r2SCAN + one-dimensional multiphonon theory with HSE06 coupling gives Zn on Ga's site next to a vacancy of O in InGaZnO4 in P2/m (with its cations ordered, on the O site with 2 Ga + 2 Zn neighbours at a mean 1.99 Å, net spin 1 μB at charge 0 and 0 μB at charge -1) (remark: one charge is never the lowest (negative U); one charge would lose its carrier to a band; other routes probably dominate; such values missed their lab check badly, and real capture can be far faster) a direct multiphonon capture cross-section at 300 K (hole capture at charge -1) of 1.4e-18 cm².

HISS + one-dimensional multiphonon theory with HSE06 coupling predicts that a silicon vacancy defect in tetragonal HfSiO4 in #141 (spin magnetic moments of 2 and 1 μB in charge states 0 and -1, respectively) (remark: the same atoms are lower as another defect; from an extrapolated curve; other routes probably dominate; such values missed their lab check badly, and real capture can be far faster) has a direct multiphonon capture cross-section at 300 K (hole capture at charge -1) of 5.5e-18 cm².

HSE06 + one-dimensional multiphonon theory gives a substitutional rhodium impurity at the hafnium site in m-HfO2 (spin magnetic moments of 1 and 0 μB in charge states 0 and -1, respectively) (remark: the host also self-traps holes; from an extrapolated curve; other routes probably dominate; such values missed their lab check badly, and real capture can be far faster) a direct multiphonon capture cross-section at 300 K (hole capture at charge -1) of 1.1e-17 cm², a direct multiphonon capture cross-section at 150 K (hole capture at charge -1) of 9.2e-18 cm², a direct multiphonon capture cross-section at 450 K (hole capture at charge -1) of 2.1e-17 cm², a direct multiphonon capture coefficient at 300 K (hole capture at charge -1) of 7.4e-11 cm³/s and an activation energy of the capture cross-section near 300 K (hole capture at charge -1) of 0.03 eV.

r2SCAN + one-dimensional multiphonon theory with HSE06 coupling predicts that a substitutional germanium impurity at the nitrogen site in AlN (spin magnetic moments of 1 and 0 μB in charge states 0 and -1, respectively) (remark: from an extrapolated curve; other routes probably dominate; such values missed their lab check badly, and real capture can be far faster) has a direct multiphonon capture cross-section at 300 K (hole capture at charge -1) of 3.1e-23 cm².

DD-r2SCAN + one-dimensional multiphonon theory with HSE06 coupling gives interstitial Fe in beta-Si3N4 in P63/m (net spin 3 μB at charge +1 and 2 μB at charge 0) (remark: other routes probably dominate; such values missed their lab check badly, and real capture can be far faster) a direct multiphonon capture cross-section at 300 K (electron capture at charge +1) of 3.8e-20 cm².

DD-r2SCAN + one-dimensional multiphonon theory with HSE06 coupling gives a substitutional rhodium impurity at the gallium site in GaN (spin magnetic moments of 1 and 2 μB in charge states +1 and 0, respectively) (remark: from an extrapolated curve; other routes probably dominate; such values missed their lab check badly, and real capture can be far faster) a direct multiphonon capture cross-section at 300 K (electron capture at charge +1) of 2e-21 cm².

HISS + one-dimensional multiphonon theory with HSE06 coupling gives a vacancy of O next to interstitial H in beta-Ga2O3 in C2/m (on the O site with 4 Ga neighbours at a mean 2.01 Å, net spin 0 μB at charge +3 and 1 μB at charge +2, in a metastable form at charge +2) (remark: one charge is never the lowest (negative U); the pair isn't bound at some charges; from an extrapolated curve; near or past the s-wave limit, so it only shows fast capture; such values missed their lab check badly, and real capture can be far faster) a direct multiphonon capture cross-section at 300 K (electron capture at charge +3) of 2.8e-11 cm².

DD-r2SCAN + one-dimensional multiphonon theory with HSE06 coupling predicts that an interstitial hydrogen atom complexed with an interstitial fluorine atom in α-quartz SiO2 (spin magnetic moments of 1 and 0 μB in charge states -1 and -2, respectively) (remark: one charge is never the lowest (negative U); the pair isn't bound at some charges; the repulsion is overstated; such values missed their lab check badly, and real capture can be far faster) has a direct multiphonon capture cross-section at 300 K (electron capture at charge -1) of 7.7e-19 cm².

DD-r2SCAN + one-dimensional multiphonon theory with HSE06 coupling predicts that a substitutional iridium impurity at the silicon site in 4H-SiC (Si(h) site, total magnetization 2 μ_B (q = -1) and 3 μ_B (q = -2)) (remark: such values missed their lab check badly, and real capture can be far faster) has a direct multiphonon capture cross-section at 300 K (electron capture at charge -1) of 1.8e-17 cm².

HISS + one-dimensional multiphonon theory with HSE06 coupling gives the oxygen self-interstitial in alpha-Al2O3 (spin magnetic moments of 1 and 0 μB in charge states +1 and 0, respectively) (remark: the carrier changes its orbital on the way; from an extrapolated curve; near or past the s-wave limit, so it only shows fast capture; depends on where the coupling is taken; such values missed their lab check badly, and real capture can be far faster) a direct multiphonon capture cross-section at 300 K (hole capture at charge 0) of 7.4e-14 cm².

DD-r2SCAN + one-dimensional multiphonon theory with HSE06 coupling gives substitutional indium complexed with substitutional boron in Si (spin magnetic moments of 1 and 0 μB in charge states -1 and -2, respectively) (remark: the pair isn't bound at some charges; other routes probably dominate; such values missed their lab check badly, and real capture can be far faster) a direct multiphonon capture cross-section at 300 K (electron capture at charge -1) of 3.2e-19 cm².